When WP4O12 (No. 15) is calculated with r²SCAN+U, the average electron effective mass is 15.00 m_e.
When BaMnSi3O9 (No. 188) is calculated with r²SCAN+U, the EFG V_zz (Ba) is 16.6 ×10²¹ V/m², the Ba quadrupolar asymmetry parameter η_Q is 0.00, the Ba quadrupolar coupling constant C_Q (absolute value) is 94.5 MHz, the frequency of the uppermost Ba NQR line is 47.3 MHz, the EFG V_zz (Mn) is 0.23 ×10²¹ V/m² and the Mn quadrupolar asymmetry parameter η_Q is 0.02.
When Ba2Sc2Sb2S (I4/mmm) is calculated with r²SCAN+rVV10, the ratio of absorption cross-section to particle volume for a small sphere suspended in water at wavelengths of 400 to 700 nm is 13 μm²/μm³ and the ratio of absorption cross-section to particle volume for a small sphere suspended in water at wavelengths of 700 to 1350 nm is 8.6 μm²/μm³.
When Sc11Fe4Ga9 (No. 65) is calculated with r2SCAN, the average QTAIM charge of Sc is 1.40 e, the average QTAIM charge of Fe is -1.16 e and the average QTAIM charge of Ga is -1.19 e.